Calculated properties

compound	symmetry	functional	computed VBM–CBM gap [eV]
CaPbF4	P4/mmm	hybrid DFT (HSE06)	5.8